Computed values

Compound, Symmetry, Case, Method, Remark, Surface energy [J/m2]
WCu, Cmme, "(001)-oriented surface, 8.0 Å thick layer", GGA-PBEsol, doubtful: it includes the strain energy of another functional's geometry, 3.82